Simulation summary

Formula, Space group, System, Theory, Remark, Result
Pd6GeSi2, P-6, at 6 GPa, PBEsol, -, DOS within ~0.2 eV of EF 0.224 states/eV per atom
intermetallic TaWRu3Co3, #99, +1.5% equibiaxial strain in (001), r2SCAN, -, DOS within ~0.2 eV of EF 0.816 states/eV per atom; strain energy 7.054 meV/atom; average in-plane stress (σxx + σyy)/2 (tensile > 0) 5.600 GPa
intermetallic Mn2FeNi3, #65, -, LAK, -, DOS within ~0.2 eV of EF 0.637 states/eV per atom; electron spin polarization in an energy window around EF -48.31 %; maximum spin magnetic moment on a single atom 3.334 μ_B
tungsten molybdenum nitride (WMoN2), #156, -0.75% equibiaxial strain in (11-20), PBEsol, -, DOS within ~0.2 eV of EF 0.672 states/eV per atom
yttrium nickel germanide (YNi2Ge2), #139, -, PBEsol, -, DOS within ~0.2 eV of EF 0.650 states/eV per atom; directionally averaged bare plasma frequency 4.826 eV; in-plane Drude plasma frequency 4.356 eV; ωp ∥ c 5.649 eV; ⟨ρλ⟩ (orientational average) 11.01 10⁻¹⁶ Ω m²; ρλ figure of merit for basal-plane transport 12.16 10⁻¹⁶ Ω m²
Sn2CSi, P3m1, -1.2% uniaxial strain along [0001], r2SCAN, -, DOS within ~0.2 eV of EF 0.114 states/eV per atom
Mn2NCl, #166, -, r2SCAN, not the ground state, DOS within ~0.2 eV of EF 0.312 states/eV per atom; average Fermi velocity 2.722 10⁵ m/s; electron spin polarization in an energy window around EF -15.36 %; maximum spin magnetic moment on a single atom 4.103 μ_B
WTiO4, Cmmm, -, SCAN, -, DOS within ~0.2 eV of EF 0.611 states/eV per atom
mercury cadmium antimonide (HgCdSb), #216, lattice fixed to that of AgCdSb, MS2, -, DOS within ~0.2 eV of EF 0.466 states/eV per atom; average Fermi velocity 9.694 10⁵ m/s
Ti2CN, #123, at 8 GPa, LDA, -, DOS within ~0.2 eV of EF 0.294 states/eV per atom; average Fermi velocity 6.272 10⁵ m/s
Ge5SiC2, #160, "(0001) biaxial strain, ε∥ = +2%, ε⊥ = 0", AM05, doubtful, DOS within ~0.2 eV of EF 0.061 states/eV per atom
ZrTa2N3, P-3m1, -, optB88-vdW, -, DOS within ~0.2 eV of EF 0.373 states/eV per atom
lanthanum scandium lead silicide (La2Sc2PbSi), #107, lattice fixed to that of La2Sc2GeSi, PBEsol, -, DOS within ~0.2 eV of EF 1.262 states/eV per atom
intermetallic WTaNbMo3, #35, -, PBE, -, DOS within ~0.2 eV of EF 0.507 states/eV per atom
magnesium cadmium tin oxide (MgCd2SnO4), #156, -, LDA, -, DOS within ~0.2 eV of EF 0.073 states/eV per atom
intermetallic Fe2RhCo, #123, applied [100]–[001] shear of +1.12%, PBE, -, DOS within ~0.2 eV of EF 0.803 states/eV per atom; average Fermi velocity 2.955 10⁵ m/s; electron spin polarization in an energy window around EF -65.76 %; maximum spin magnetic moment on a single atom 2.952 μ_B
TaNi, P4/nmm, at 7.5 GPa, LDA, -, DOS within ~0.2 eV of EF 0.551 states/eV per atom; average Fermi velocity 4.507 10⁵ m/s
WVS3Se, #156, [11-20] axis strained uniaxially by +2%, LDA, -, DOS within ~0.2 eV of EF 0.360 states/eV per atom; electron spin polarization in an energy window around EF -23.47 %; maximum spin magnetic moment on a single atom 0.684 μ_B
Cu3Au-type LiAu3, -, lattice fixed to that of NiAu3, rSCAN, doubtful, DOS within ~0.2 eV of EF 0.290 states/eV per atom; average Fermi velocity 7.871 10⁵ m/s
iron osmium bismuth iodide (FeOsBi2I2), #10, -, PBEsol, -, DOS within ~0.2 eV of EF 0.656 states/eV per atom; electron spin polarization in an energy window around EF -16.61 %; maximum spin magnetic moment on a single atom 0.554 μ_B
Mn6RuPtN2, P4/mmm, +1.5% biaxial strain in the (001) plane, PBEsol, doubtful, DOS within ~0.2 eV of EF 0.801 states/eV per atom; electron spin polarization in an energy window around EF 17.15 %; maximum spin magnetic moment on a single atom 3.079 μ_B; strain energy 4.416 meV/atom; average in-plane stress (σxx + σyy)/2 (tensile > 0) 4.847 GPa
C15 MgZn2, -, -, revPBE, -, DOS within ~0.2 eV of EF 0.236 states/eV per atom
In3GaS4, Cmmm, -, PBEsol, -, DOS within ~0.2 eV of EF 0.348 states/eV per atom
PbVS3, P63/mmc, -, PW91, -, DOS within ~0.2 eV of EF 0.690 states/eV per atom